Computed values

| compound | method | remark | result |
|---|---|---|---|
| CoSi2/6H-SiC(000-1) Schottky contact | r2SCAN | - | interface energy 1.64 J/m² |
| amorphous Mg0.8Ti0.2O1.03N0.11 on InP | r2SCAN | a learned potential made the glass; this method failed its lab check | insulator density 3.097 g/cm³; insulator's optical permittivity 3.437 |